## monoclinic Cu3TeS in P2_1/m
r²SCAN+rVV10 results
Im ε_inter at ħω = 0.5 eV: 33
Im ε_inter at ħω = 0.75 eV: 20
Im ε_inter at ħω = 1 eV: 8.5
Im ε_inter at ħω = 1.25 eV: 4.5
Im ε_inter at ħω = 1.5 eV: 3.8
Im ε_inter at ħω = 2 eV: 2.3

## tetragonal SnIr4Sc5 in P4/mmm
r²SCAN results
abs. cross section per particle volume (small sphere in water, 400–700 nm): 18 μm²/μm³
abs. cross section per particle volume (small sphere in water, 700–1350 nm): 3.6 μm²/μm³

## monoclinic CoCl2·6H2O in C2/m
r²SCAN+U+rVV10 results
principal EFG component Vzz at the Co site: -11.0 ×10²¹ V/m²
asymmetry parameter of the electric field gradient at Co: 0.66
magnitude of the Co quadrupole coupling constant: 111 MHz
highest zero-field quadrupole resonance frequency of the Co nuclei: 22.8 MHz
principal EFG component Vzz at the Cl site: 5.19 ×10²¹ V/m²
asymmetry parameter of the electric field gradient at Cl: 0.04

## tetragonal Au5Ag4Pd in P4/mmm
r²SCAN results
D(EF) with spin-orbit interaction: 0.31 per eV per atom